Q: What does MACE-MPA-0 (machine-learned potential) give for triclinic SrFe<sub>2</sub>P<sub>4</sub>O<sub>14</sub> (P-1) (-3% (001) biaxial strain) (remark: not the ground state)?
A: The strain energy per atom is 10.19 meV per atom and the average in-plane stress (σ<sub>xx</sub> + σ<sub>yy</sub>)/2 (tensile > 0) is -4.188 GPa.

Task: estimate the Vashishta (force field) result for β-cristobalite SiO2 (I-42d) (+0.5% biaxial strain in the (001) plane).
Answer: strain energy per atom 0.091 meV per atom and average in-plane stress (σ<sub>xx</sub> + σ<sub>yy</sub>)/2 (tensile > 0) 0.200 GPa

Q: What does PBE give for cubic Ni<sub>2</sub>CuSn (F-43m)?
A: The formation energy is -0.05 eV/atom.

Task: estimate the LDA result for Hg2AsBr (R3m, rhombohedral) (at the lattice parameters of Hg2AsCl).
Answer: avg. NN distance r<sub>NN</sub> 2.595 angstrom and average of the 4 shortest interatomic distances from the Br site 2.883 angstrom

Q: What does PBEsol give for trigonal La<sub>2</sub>Au<sub>2</sub>GeIn (P3m1) (+3% [1-100] uniaxial strain, lateral dimensions fixed)?
A: The DOS within ~0.2 eV of E<sub>F</sub> is 0.719 states/eV per atom, the strain energy per atom is 8.636 meV per atom and the uniaxial stress σ (positive in tension) is 3.621 GPa.

Q: What does PBE+D3(BJ) give for triclinic In<sub>4</sub>P<sub>3</sub>Cl<sub>3</sub> (P-1) (-2% (001) biaxial strain)?
A: The mean atomic volume is 23.8 Å³/atom.

Task: estimate the r2SCAN result for hexagonal ordered W<sub>0.5</sub>Mo<sub>0.5</sub>Te<sub>2</sub> (P-6m2) (-3% (0001) biaxial strain).
Answer: theoretical band gap 0.71 eV

Q: What does r²SCAN+D3(BJ) give for tetragonal TiWO<sub>5</sub> (I4mm) (remark: doubtful)?
A: The effective mass of electrons is 0.41 mₑ.

Q: What does PBE give for a sheet of W2VS3Se3?
A: The avg. NN distance r<sub>NN</sub> is 2.433 angstrom, the thickness d from the bottommost to the topmost atom is 3.448 angstrom, the cell length a is 3.253 angstrom, the length of lattice vector b is 16.95 angstrom and the average of the 6 shortest interatomic distances from the V site is 2.439 angstrom.

Task: estimate the PW91 result for monoclinic YSc<sub>2</sub>In<sub>3</sub>N<sub>6</sub> (C2/m) (ε<sub>biax</sub> = +1.5% in the (010) plane, all other strains zero).
Answer: theoretical smallest valence-to-conduction band gap at the same k-point 1.885 eV

Task: estimate the LDA result for Sr2FeSnO6 (P4/mmm).
Answer: max. atomic spin moment m<sub>s</sub> 2.828 Bohr magnetons

Q: What does PET-OMat-S (machine-learned potential) give for orthorhombic K<sub>4</sub>Sb<sub>3</sub> (Cmcm)?
A: The bulk modulus K is 14 GPa.

Q: What does PET-OMAD-S (machine-learned potential) give for trigonal ordered In<sub>0.5</sub>Sc<sub>0.5</sub>N (P3m1) (keeping the InGaN<sub>2</sub> lattice)?
A: The elastic tensor component C<sub>44</sub> is 23.24 GPa.

Q: What does SCAN give for monoclinic FeWSn<sub>2</sub> (P2<sub>1</sub>)?
A: The DOS within ~0.2 eV of E<sub>F</sub> is 0.523 states/eV per atom, the spin polarization P close to the Fermi level is -26.33 % and the max. atomic spin moment m<sub>s</sub> is 2.586 Bohr magnetons.

Q: What does r²SCAN+D3(BJ) give for zinc-blende cadmium monosulfide (F-43m)?
A: The E − E<sub>WZ</sub> is 2.23 meV per atom.

Task: estimate the PBE result for rhombohedral ordered Ga<sub>0.2</sub>Al<sub>0.8</sub>As<sub>0.8</sub>Sb<sub>0.2</sub> (R3m) (-1.6% (0001) biaxial strain).
Answer: cell length a 4.063 angstrom, length of lattice vector c 50.99 angstrom, calculated density 4.098 g cm⁻³, avg. NN distance r<sub>NN</sub> 2.493 angstrom, distance from antimony to the closest atom in its first coordination shell 2.586 angstrom and longest Sb–neighbour distance in the first coordination sphere 2.677 angstrom

Task: estimate the r2SCAN result for monoclinic ordered Sn<sub>0.5</sub>Si<sub>0.5</sub>O<sub>2</sub> (P2).
Answer: mean atomic volume 14.0 Å³/atom

Task: estimate the PET-MAD-S 1.6 (machine-learned potential) result for trigonal ordered Ta<sub>0.5</sub>Nb<sub>0.5</sub>P (P3m1) (remark: without LO-TO splitting).
Answer: top zone-centre optical mode 445 cm-1

Task: estimate the PET-OMat-S (machine-learned potential) result for rhombohedral VW (R-3m).
Answer: mean atomic volume 15.2 Å³/atom

Q: What does PBEsol+U give for cubic Ag<sub>3</sub>AuCl<sub>4</sub> (P-43m)?
A: The directionally averaged hole effective mass (harmonic mean) is 0.545 mₑ.

Task: estimate the PBEsol result for orthorhombic NbNF (Cmmm).
Answer: mean atomic volume 12.6 Å³/atom

Task: estimate the Tersoff (force field) result for rhombohedral ordered Ge<sub>0.7</sub>Si<sub>0.3</sub> (R3m).
Answer: mean atomic volume 21.8 Å³/atom

Task: estimate the LDA result for hexagonal ZrSeTe (P-6m2) (uniaxial strain ∥ [11-20]: +2%) (remark: doubtful).
Answer: DOS within ~0.2 eV of E<sub>F</sub> 0.390 states/eV per atom

Q: What does LAK give for orthorhombic MoAg (Cmmm) (uniaxial strain ∥ [001]: +2%) (remark: doubtful)?
A: The ⟨v<sub>F</sub>⟩ is 5.338 10⁵ m/s.

Q: What does MACE-MPA-0 (machine-learned potential) give for trigonal LaYLu<sub>2</sub>O<sub>6</sub> (P-3m1)?
A: The G<sub>H</sub> is 58.73 GPa, the VRH-averaged elastic modulus E is 154.4 GPa, the elastic tensor component C<sub>11</sub> is 231.4 GPa, the elastic tensor component C<sub>12</sub> is 128.0 GPa, the elastic tensor component C<sub>13</sub> is 84.53 GPa and the elastic tensor component C<sub>33</sub> is 205.3 GPa.

Task: estimate the PBE+D3 result for tetragonal Mg<sub>2</sub>GePBr<sub>3</sub> (P4/mmm).
Answer: mean atomic volume 23.8 Å³/atom

Q: What does PBE0 give for tetragonal CaHfO<sub>2</sub>S (P4/mmm)?
A: The theoretical band gap is 4.35 eV.

Q: What does PET-OMat-S (machine-learned potential) give for trigonal HgZn<sub>5</sub>Se<sub>2</sub>Te<sub>4</sub> (P3m1)?
A: The bulk modulus K is 44 GPa.

Q: What does PET-OMat-S (machine-learned potential) give for ilmenite TiFeO<sub>3</sub> (R-3) (+3% (0001) biaxial strain)?
A: The strain energy per atom is 19.34 meV per atom and the average in-plane stress (σ<sub>xx</sub> + σ<sub>yy</sub>)/2 (tensile > 0) is 9.311 GPa.

Q: What does PBEsol give for hexagonal W<sub>3</sub>AlC<sub>2</sub> (P6<sub>3</sub>/mmc) (sheared by +1.12% between the [11-20] and [0001] axes)?
A: The avg. NN distance r<sub>NN</sub> is 2.223 angstrom, the distance from carbon to the closest atom in its first coordination shell is 2.096 angstrom and the longest C–neighbour distance in the first coordination sphere is 2.180 angstrom.

Q: What does PBEsol give for tetragonal GaAl<sub>6</sub>P<sub>7</sub> (I-4m2)?
A: The formation energy is -0.55 eV/atom.

Q: What does PBEsol give for orthorhombic Ti<sub>2</sub>TaVS<sub>8</sub> (Cmm2) (remark: doubtful)?
A: The max. atomic spin moment m<sub>s</sub> is 0.893 Bohr magnetons.